Simulation summary

HfO2 (space group Pca21), C on O's site next to Si on Hf's site, charge -2, at a 4-fold site of O, C1 symmetry | PBEsol at r2SCAN's lattice | interatomic distance d_Si–O from the defect Si, averaged over 2 adjacent O atoms: 1.710 Å | C–Si bond length at the defect: 1.853 Å